Computed values

monoclinic CaAsSe3 in P21/c / r2SCAN+rVV10 / volume: 25.9 Å³ per atom